Simulation summary

[DFT-PBEsol] Ni5Sc4Ca [P4/mmm]: volume per atom = 16 A^3/atom
[DFT (r2SCAN)] V2Se3, neutral Se vacancy defect (site 3 of 3) in a sheet, 30-atom cell, V-rich: energy of formation = 0.3 eV